FeCoSn4 in No. 97 by BLYP (remark: doubtful: it includes the strain energy of another functional's geometry) => excess enthalpy over a mechanical mixture of I4/mcm FeSn2 and I4/mcm CoSn2 9.454 meV per atom